Simulation summary

Task: estimate the LAK on r2SCAN geometries result for an O atom (bonded to 2 In, 1 Ga and 1 Zn; 3.11 Å from the defect) at an O vacancy holding one H (charge +1; as H on metal; the missing O was bonded to 1 In and 3 Ga; nearest metals Ga at 2.0 Å, Ga at 2.3 Å, Ga at 2.4 Å, In at 2.5 Å and Ga at 3.7 Å) in glassy InGaZnO4 (remark: such values missed their lab check; a learned potential made the glass).
Answer: ¹⁷O quadrupole coupling C_Q (eQV_zz/h) 2.65 MHz

Task: estimate the r2SCAN + Landauer transport result for the Σ3(441)/(225)[1-10] asymmetric tilt GB in bcc Mo (remark: this method missed its lab check; may not be converged).
Answer: area-normalized resistance 0.888 fΩ m², mean electron reflection probability for incidence from the (441) grain 50.8 %, mean electron reflection probability for incidence from the (225) grain 52.2 % and Landauer–Büttiker conductance per unit area 0.5795 ×10¹⁵ S/m²

Task: estimate the rev-vdW-DF2 result for a 0°-aligned WS2/WS2 bilayer (bottom layer AbA, top layer BcB) (4 GPa pressure applied perpendicular to the layers, first letter is the lowest site, anion sites in capitals) (remark: not checked against measurements).
Answer: electrostatic potential difference (vacuum above minus vacuum below) -113.4 mV, in-plane rigid-layer mode frequency 27.4 cm⁻¹, rigid-layer breathing mode frequency 47.2 cm⁻¹, VB splitting at K (top two bands) 133 meV and interlayer electrostatic potential difference (top minus bottom, averaged over each layer's atoms) -111.6 mV

Task: estimate the PBEsol ΔSCF on r2SCAN+rVV10 geometries result for an S atom (in O2S; bonded to 2 O) of reacted SO2Cl2 (split into O2S (on Cu) and 2 × Cl (on Cu)) on adsorbate-free Cu (111) facet (coverage 1.14 × 10¹⁴ cm⁻²) (remark: its lab check passed, but had no case like this; other products may be lower).
Answer: S 2p3/2 core-level binding energy (CLBE, Fermi-level reference, aligned to one measured peak) 163.83 eV

Q: What does rev-vdW-DF2//r2SCAN+rVV10 give for the reaction [C4H9N]H* + Ru(EtCp)2 → [C4H9N]Ru(EtCp)* + EtCpH (Ru(EtCp)2 = bis(ethylcyclopentadienyl)ruthenium) at a full inhibitor layer of butylamine (bound by BuNH2 → C4H10N* + ½ H2; 5.6 per nm²) on bare TiN(100) (1.78 nm² cell) (remark: not checked against measurements; a structure isn't fully relaxed; from a constrained structure, not a true saddle)?
A: The ETS − E(separated reactants) is 7.16 eV.

Task: estimate the rev-vdW-DF2 result for the O in-diffusion saddle point for the Al termination of Al3Ta(110) (O coverage 1.4 atoms/nm², between the most stable subsurface sites at depths of up to 2.15 Å and 2.15–4.3 Å).
Answer: maximum relaxation distance of any host atom 0.67 Å and E_strain(host) 1.12 eV

Q: What does HSE06 on r2SCAN+rVV10 geometries give for Yb-doped m-Hf0.5Zr0.5O2 (P21/c), 18.8 cat% Yb, with 4.69% compensating O vacancies (stress-free, Hf13Zr13Yb6O61 SQS supercell, one configuration) (remark: not checked against measurements; the polar phase is strongly distorted; the monoclinic phase is strongly distorted; 4f levels left out)?
A: The HOMO offset relative to the polar orthorhombic Pca2_1 phase, with levels aligned at the anions is -0.01 eV and the conduction band minimum relative to that of the polar Pca21 phase (aligned at the anions) is 0.33 eV.

Task: estimate the ωB97X-D3(BJ) result for the product complex of the gas-phase abstraction MoOF4 + H → MoOF3 + HF (doublet).
Answer: Mo–F distance (bond broken in the reaction) 2.30 Å, Mayer bond order of the Mo–F bond broken in the reaction 0.23, distance between the H and F atoms that become bonded in the reaction 0.94 Å and Mayer bond order of the H–F bond formed in the reaction 0.89

Q: What does optB88-vdW//rev-vdW-DF2 give for NH2N* → NHN* + H* on Ir(111) (remark: not checked against measurements)?
A: The surface reaction energy ΔE, each adsorbate in its own cell is -0.04 eV.

Q: What does DD-r2SCAN + one-dimensional multiphonon theory with HSE06 coupling give for an iridium atom occupying a hafnium lattice site in monoclinic hafnia (net magnetization 3 μB (q = +2), 2 μB (q = +1), metastable geometry for q = +1) (remark: the spin is unsure; the carrier changes its orbital on the way; the host also self-traps holes; such values missed their lab check badly, and real capture can be far faster)?
A: The σp (direct multiphonon, 300 K, q = +1) is 4.7e-19 cm².

Task: estimate the LAK on r2SCAN geometries result for a Zn atom (bonded to 4 O; 3.29 Å from the defect) at interstitial H (charge -1; as a hydroxyl; nearest metals Ga at 2.4 Å, Zn at 2.5 Å, Zn at 2.6 Å, Ga at 2.8 Å and Ga at 3.0 Å) in amorphous In-Ga-Zn-O (In:Ga:Zn = 1:1:4) (remark: such values missed their lab check; a learned potential made the glass; it may ionize in a larger cell; metals trap two of the electrons, and in HSE06 such forms are almost never as stable as charge +1).
Answer: ⁶⁷Zn quadrupole coupling constant (C_Q) 14.2 MHz

Task: estimate the B3LYP-D4/C-PCM with no outer waters result for the aqueous [Zn(C2H4NO2)(H2O)4]⁺ ion (octahedral, singlet, ligand bound by 1 O on N and 1 carbonyl O, protonated at amide N; ligand, in any protonation state: acetohydroxamate).
Answer: O–H distance for the bond involving the most positive hydrogen atom 0.971 Å, ZPE 431.5 kJ/mol and coordination number of Zn 6

Task: estimate the ωB97M-V//ωB97X-D3(BJ) result for gaseous Ni(CO)2(CNMe) (name: dicarbonyl(methyl isocyanide)nickel).
Answer: Ni 3d AO contribution to the ionized MO (vertical ionization) 78 %, C 2p AO contribution to the ionized MO (vertical ionization) 7 % and hole-orbital RMS radius (vertical ionisation) 1.2 Å

Q: What does HSE06 (partly with r2SCAN force constants) + T-matrix and Boltzmann transport give for Pt on Al's site in wurtzite AlN in P63mc (charge -3, Pt relaxed off the site, no free-carrier scattering, 1e20 defects/cm³, averaged over directions) (remark: the same calculation in r2SCAN missed its lab check on dopants that give free carriers; the defect's scattering is probably a little low)?
A: The phonon thermal conductivity kph at 300 K for a Casimir length of 20 nm is 24.0 W m-1 K-1, the phonon thermal conductivity kph at 300 K for a Casimir length of 100 nm is 42.8 W m-1 K-1 and the phonon thermal conductivity kph at 300 K for a Casimir length of 1000 nm is 57.8 W m-1 K-1.

Task: estimate the LAK on r2SCAN geometries result for a Ga atom (neighbours O at 1.81, 1.84 and 1.86 Å; nearest metal Ga at 2.84 Å; 1.74 Å from the defect) with the most spin in its sphere at an O vacancy holding one H (charge 0; as H on metal; the missing O was bonded to 3 Ga; nearest metals Ga at 1.6 Å, Ga at 1.7 Å, Ga at 1.9 Å, Zn at 3.2 Å and Ga at 3.3 Å) in amorphous Ga-Zn oxide (Ga:Zn = 5:1) (remark: not checked against measurements; a learned potential made the glass; the isotropic part lacks core polarization; this form is never the stable one in HSE06).
Answer: Ga-69 isotropic HFCC 1684 MHz, ⁶⁹Ga hyperfine tensor principal component with the smallest absolute value 1617 MHz, intermediate-magnitude principal component of the gallium-69 hyperfine interaction 1618 MHz and largest-magnitude principal component of the gallium-69 hyperfine interaction 1817 MHz

Task: estimate the r2SCAN+rVV10 result for Mo(CO)6 adsorbed on a full inhibitor layer of butyl(dimethylamino)dimethylsilane (bound by SiMe2(nBu)(NMe2) + H* → SiC6H15* + C2H7N; 2.7 per nm²) on amorphous Al2O3 with 7.2 OH per 100 Å² of surface (lateral cell area: 1.11 nm²) (remark: one patch of a glass that a learned potential made; the slab has a lower form).
Answer: closest approach of the molecule's O to any inhibitor H atom 2.51 Å, height of the precursor Mo atom above the topmost heavy atom of the undisturbed layer 0.9 Å and net Bader charge on the adsorbed molecule -0.03 e

Q: What does B2GP-PLYP-D3(BJ)//ωB97X-D3(BJ) give for the gas-phase dissociative ionization e⁻ + MnMe(CO)4 → MnMe(CO)3⁺ + CO + 2 e⁻ (remark: not checked against measurements; a ground state's spin is unsure)?
A: The Eth (thermochemical, 0 K) is 9.19 eV.

Q: What does rev-vdW-DF2 give for the transition state for diffusion of C into the Ru(0001) surface (1.7 C atoms/nm², between its most stable site on the surface and that up to 2.15 Å deep)?
A: The z(C) − z(top atoms of clean surface) is 0.06 Å, the C–Ru nearest-neighbour distance is 1.85 Å and the atoms-in-molecules (AIM) charge of carbon is -0.62 e.

Q: What does HSE06 on r2SCAN geometries give for a Zn atom (bonded to 5 O at 1.93 to 2.37 Å) in amorphous In-Ga-Zn-O (In:Ga:Zn = 5:1:3) (defect-free, melt-quenched sample 2) (remark: such values missed their lab check; a learned potential made the glass)?
A: The ⁶⁷Zn quadrupole coupling constant (C_Q) is 16.6 MHz.

Q: What does r2SCAN+rVV10 give for the reaction Hf(NEtMe)4 → Hf(NEtMe)3* + NEtMe* (Hf(NEtMe)4 = tetrakis(ethylmethylamido)hafnium) on bare (111) face of platinum (lateral cell area: 1.07 nm²) (remark: crowded by its periodic images; its electronic state is in doubt; the saddle may be that of another motion)?
A: The dTS(Hf–N) of the bond cleaved in the reaction is 3.75 Å and the minimum possible magnitude of the transition state's imaginary frequency is 124 cm⁻¹.

Q: What does ωB97X-D3(BJ) give for gaseous In(tBu)3 (name: tris(tert-butyl)indium)?
A: The central atom–ligand distance d(In–C) is 2.185 Å and the ∠C–In–C is 120 deg.

Task: estimate the DD-RSH-CAM result for an indium atom occupying a molybdenum lattice site in 2H-molybdenum diselenide in P6_3/mmc (remark: this method missed its lab check on levels).
Answer: zero-phonon line (ZPL) for electron capture at q = 0 0.87 eV, lattice reorganization energy λ (e⁻ capture, initial q = 0) 0.04 eV, Eem (radiative e⁻ capture, initial charge 0) 0.83 eV and luminescence band width at 300 K for capture of an electron by the defect with charge 0 0.10 eV

Q: What does scalar-relativistic CCSD(T) give for an isolated neutral Zr–Cs atom pair (pair energy minus the sum of the isolated-atom energies, lowest state found) (remark: not checked against measurements)?
A: The E_int at R = 1.4 Å is 65.28 eV, the E_int at R = 1.5 Å is 45.33 eV, the E_int at R = 1.6 Å is 31.66 eV, the E_int at R = 1.8 Å is 15.19 eV, the E_int at R = 2 Å is 7.067 eV and the E_int at R = 2.8 Å is 0.014 eV.

Task: estimate the detailed balance with unit sticking on rev-vdW-DF2 result for AlH2Cp adsorbed on Al/Rh-terminated RhAl(110) (remark: this method missed its lab check on binding energies; some starts fell apart, so it may be short-lived).
Answer: log10(kd/s⁻¹) for desorption at 200 °C -16.0, log10(kd/s⁻¹) for desorption at 300 °C -9.9 and log10(kd/s⁻¹) for desorption at 400 °C -5.6

Q: What does a collision-limit estimate on r2SCAN-D4//PBE0-D3(BJ) give for the gas-phase reaction FeCpI(CO)2 → FeI(CO)2 + Cp (remark: not checked against measurements; a ground state's spin is unsure)?
A: The log10 of the upper limit to the high-pressure-limit rate constant (s⁻¹) at 200 °C is -13.8, the log10 of the upper limit to the high-pressure-limit rate constant (s⁻¹) at 300 °C is -7.6 and the log10 of the upper limit to the high-pressure-limit rate constant (s⁻¹) at 400 °C is -3.2.

Q: What does PBE0-D4//rev-vdW-DF2 give for solid In(C15H22BN6) (C15H22BN6 has SMILES Cc1cc(C)n([BH-](n2nc(C)cc2C)n2nc(C)cc2C)n1) (molecular crystal, space group Pnma, Z = 4) (remark: the same calculation in rev-vdW-DF2 missed its lab check on differences between like compounds)?
A: The ΔE_sub (static, no vibrations) is 136.2 kJ/mol, the sublimation enthalpy at 298 K from the static energy with a −2RT correction is 131.2 kJ/mol and the dispersion component (D4) of the static energy of sublimation is 144.2 kJ/mol.

Q: What does CCSD(T)//ωB97X-D3(BJ) give for gaseous V(O)Me3 (name: trimethyloxovanadium) (remark: not checked against measurements)?
A: The ionization energy without geometry relaxation is 10.15 eV, the adiabatic IE with rearrangement upon ionization is 7.63 eV, the vertical electron affinity is 0.78 eV, the EA_adiab is 1.40 eV and the vertical detachment energy of the anion is 1.74 eV.

Q: What does r2SCAN ΔSCF give for a vacancy–hydrogen defect pair (V_Ti–H_i) in anatase titania in I4_1/amd (charge -3, atom: O with 2 Ti at 1.79 to 1.81 Å, 2.3 Å from the defect) (remark: such values missed their lab check)?
A: The O 1s core-level shift (CLS) referenced to the ideal bulk crystal is -0.76 eV, the initial-state O 1s binding-energy shift with respect to the pristine crystal is -0.72 eV and the final-state contribution to the O 1s core-level shift relative to the perfect crystal is -0.04 eV.

Task: estimate the r2SCAN+rVV10 result for W ad-cluster of 2 atoms on Si(111) with full H termination, one H to each top Si atom (putative ground state, reactive adsorption included) (remark: it reacts with the surface, and a lower structure may well be missing).
Answer: d_min(W-W) in the cluster 2.26 Å, shortest interatomic distance to H in the surface 1.73 Å, net spin magnetization of the cluster by Hirshfeld partitioning 0.0 μB and cluster/support interaction energy with the isolated cluster kept at its adsorbed geometry (positive for attraction) 6.01 eV

Task: estimate the r2SCAN + T-matrix and Boltzmann transport result for a niobium atom occupying an indium lattice site in bixbyite indium(III) oxide (1 × 10²⁰ cm⁻³ defects in the +2 charge state on C2 indium sites, excluding phonon scattering by free carriers) (remark: this method missed its lab check on dopants that give free carriers; the defect's scattering is probably a little low).
Answer: average phonon-defect scattering rate at 0.5 THz 0.021 ns⁻¹, average phonon-defect scattering rate at 1 THz 0.33 ns⁻¹, average phonon-defect scattering rate at 1.5 THz 1.7 ns⁻¹, average phonon-defect scattering rate at 2 THz 6.0 ns⁻¹, average phonon-defect scattering rate at 3 THz 41 ns⁻¹ and average phonon-defect scattering rate at 4 THz 53 ns⁻¹

Task: estimate the HSE06 on r2SCAN geometries result for an O atom (bonded to 1 Ga and 2 Zn; 3.22 Å from the defect) at an O vacancy (charge +2; the missing O was bonded to 1 In and 2 Ga; nearest metals Ga at 2.1 Å, In at 2.4 Å, Ga at 2.5 Å, Ga at 3.2 Å and Ga at 3.4 Å) in amorphous In-Ga-Zn oxide (In:Ga:Zn = 1:2:1) (remark: such values missed their lab check; a learned potential made the glass).
Answer: ¹⁷O quadrupole coupling C_Q (eQV_zz/h) 3.95 MHz

Q: What does r2SCAN+rVV10 give for a free-standing (010) film of 6 cation layers cut from monoclinic (P21/c) ZrO2 (with 2 H2O taken up on each face per 27 Å² cell) (remark: not checked against measurements; sensitive to the arrangement of H; the k-mesh can miss a band edge)?
A: The depth of the bulk conduction band minimum below the higher of the two surface vacuum levels is 1.92 eV and the electron affinity measured from the bulk EC to the lower of the two surface vacuum levels is 1.37 eV.